First-principles data

compound	system	method	remark	E_seg relative to a substitutional site in bulk Mo (negative if bound) [eV]
As at the Σ3 (112)[1-10] symmetric tilt grain boundary in bcc Mo	substituting on the most compressed Mo site, one solute atom per 0.73 nm²	r2SCAN	this method missed its lab check	-0.01